Q: What does r²SCAN give for Pt₆Ga₂B (Fm-3m, cubic)?
A: The main component Vzz of the EFG tensor at Pt is -10.8 ×10²¹ V/m² and the asymmetry parameter η of the Pt EFG tensor is 0.00.

Task: estimate the r²SCAN result for IrPtGe₂ (Pmc2₁, orthorhombic).
Answer: main component Vzz of the EFG tensor at Ir 13.2 ×10²¹ V/m², asymmetry parameter η of the Ir EFG tensor 0.55, unsigned quadrupole coupling constant (QCC) of Ir 261 MHz, highest zero-field quadrupole resonance frequency of the Ir nuclei 137 MHz, main component Vzz of the EFG tensor at Pt 12.8 ×10²¹ V/m² and asymmetry parameter η of the Pt EFG tensor 0.15

Q: What does r²SCAN+rVV10 give for Ca₂Au₂Sb (Immm, orthorhombic)?
A: The unsigned quadrupole coupling constant (QCC) of Au is 464 MHz and the highest zero-field quadrupole resonance frequency of the Au nuclei is 246 MHz.

Task: estimate the r²SCAN result for TiRhPtSn (I-4m2, tetragonal).
Answer: spin-wave stiffness 647 meV Å² and exchange stiffness parameter 3.6 pJ/m

Q: What does r²SCAN+rVV10 give for LuTa₆Cl₁₈ (R-3, rhombohedral)?
A: The magnetic moment per atom is 0.00 μB/atom.

Q: What does r²SCAN+rVV10 give for the Mössbauer hyperfine parameters of 197Au in CsAuP₂S₇ (C2/c, monoclinic)?
A: The ΔEQ(Au) is 0.92 mm/s, the main component Vzz of the EFG tensor at Au is 8.48 ×10²¹ V/m² and the asymmetry parameter η of the Au EFG tensor is 0.39.

Q: What does r²SCAN+rVV10 give for Ba₂MgAu (R3m, rhombohedral)?
A: The bare plasma frequency ωpl is 2.36 eV, the √⟨v_F²⟩ is 3.21 ×10⁵ m/s, the ρ0λ product is 31.1 ×10⁻¹⁶ Ω m², the lowest plasma frequency ωp is 1.70 eV, the plasma frequency along the direction where it is highest is 2.62 eV and the ρλ product along the best axis is 26.1 ×10⁻¹⁶ Ω m².

Task: estimate the r²SCAN result for Sr₃IrZn₂ (Pnma, orthorhombic).
Answer: main component Vzz of the EFG tensor at Ir 12.0 ×10²¹ V/m², asymmetry parameter η of the Ir EFG tensor 0.23, unsigned quadrupole coupling constant (QCC) of Ir 237 MHz and highest zero-field quadrupole resonance frequency of the Ir nuclei 120 MHz

Task: estimate the r²SCAN+rVV10 result for the Mössbauer hyperfine parameters of 193Ir in Na₃IrCl₇ (Cm, monoclinic).
Answer: ΔEQ(Ir) -4.94 mm/s, main component Vzz of the EFG tensor at Ir -32.0 ×10²¹ V/m² and asymmetry parameter η of the Ir EFG tensor 0.02

Task: estimate the HSE06 result for Si on Al's site next to interstitial H in rhombohedral LaAlO3 (R-3c).
Answer: complex binding energy (Fermi level at the conduction band minimum, positive means attraction) 0.23 eV

Q: What does r²SCAN+rVV10 give for RbOsHBr₆ (P1, triclinic)?
A: The main component Vzz of the EFG tensor at Os is 26.4 ×10²¹ V/m² and the asymmetry parameter η of the Os EFG tensor is 0.69.

Task: estimate the r²SCAN + SOC result for Zr2FeGa3 (P63/mmc).
Answer: m_orb(Zr) for M ∥ c -0.002 Bohr magnetons, m_orb(Fe) for M ∥ c 0.065 Bohr magnetons and Zr orbital moment for magnetization along the a axis 0.002 Bohr magnetons